DFT results

[DFT-r2SCAN] Mo2NiGa [F-43m]: calculated band gap = 0.00 eV